Computed values

At the DFT-r2SCAN level, the (100) InEu2 surface (Pnma) (Eu-terminated, with In beneath and, on the other side, Eu-terminated, with Eu beneath) shows an average surface energy of 0.63 J m-2 and an average tensile surface stress (τ11 + τ22)/2 of 0.5 N/m.
At the DFT-r2SCAN level, the (0001) Zr2MgN surface (R-3m) (Mg-terminated, with Zr beneath and, on the other side, Zr-terminated, with N beneath) shows an average surface energy of 1.28 J m-2 and an average tensile surface stress (τ11 + τ22)/2 of 0.9 N/m.
According to DFT-r2SCAN, the (001) AlNi3Y4 surface (Pmm2) (Y-terminated, with Ni, Ni, Y and Y beneath and, on the other side, Y-terminated, with Ni beneath) has an average surface energy of 0.96 J m-2 and an average tensile surface stress (τ11 + τ22)/2 of 1.6 N/m.
At the DFT-r2SCAN level, the (110) Mg23Sr6 surface (Fm-3m) (Sr2Mg11-terminated, with 2 Mg beneath and, on the other side, terminated by 2 Mg, with 2 Sr beneath) shows an average surface energy of 0.69 J m-2 and an average tensile surface stress (τ11 + τ22)/2 of 0.3 N/m.
At the DFT-r2SCAN level, the (101) Zr4N3 surface (I4/mmm) (Zr-terminated, with ZrN beneath and, on the other side, ZrN-terminated, with ZrN and ZrN beneath) shows an average surface energy of 2.22 J m-2 and an average tensile surface stress (τ11 + τ22)/2 of 2.1 N/m.
At the DFT-r2SCAN level, the (0001) surface of Bi2Nb3S6 (P63/mcm) (ending in 3 S over 3 Nb and, on the other side, ending in 2 Bi over 3 S) shows an average surface energy of 0.40 J m-2 and an average tensile surface stress (τ11 + τ22)/2 of -0.3 N/m.
According to DFT-r2SCAN, the (001) surface of YCr2SiC (Cmcm) (ending in Cr over C and, on the other side, ending in YSi over Cr) has an average surface energy of 2.11 J m-2 and an average tensile surface stress (τ11 + τ22)/2 of 0.8 N/m.
At the DFT-r2SCAN level, the (001) SnBe2SiP4 surface (I-4) (terminated by a half layer of BeSn, with 2 P beneath) shows an average surface energy of 1.20 J m-2, an energy separation of unfilled surface states below the conduction-band bottom of 0.49 eV and an average tensile surface stress (τ11 + τ22)/2 of 1.9 N/m.
At the DFT-r2SCAN level, the (102) AlGaAg2S4 surface (I-4) (S-terminated, with Ag2GaAlS2 beneath) shows an average surface energy of 0.56 J m-2, an ESS − EV (filled surface states) of 0.47 eV and an average tensile surface stress (τ11 + τ22)/2 of 0.3 N/m.
At the DFT-r2SCAN level, the (20-1) Cr2Y2C3 surface (C2/m) (C-terminated, with Cr beneath and, on the other side, Y-terminated, with C beneath) shows an average surface energy of 1.89 J m-2 and an average tensile surface stress (τ11 + τ22)/2 of -0.7 N/m.
At the DFT-r2SCAN level, a (110) slab of vasilite (Pd16S7) (terminated by a half layer of Pd, with S beneath and, on the other side, terminated by a half layer of Pd, with Pd beneath) shows an average surface energy of 1.07 J m-2 and an average tensile surface stress (τ11 + τ22)/2 of 1.2 N/m.
At the DFT-r2SCAN level, the (111) Cr4GaNiSe8 surface (F-43m) (terminated by a half layer of Cr, with Ga beneath and, on the other side, terminated by a half layer of Cr, with Ni beneath) shows an average surface energy of 0.69 J m-2 and an average tensile surface stress (τ11 + τ22)/2 of -0.1 N/m.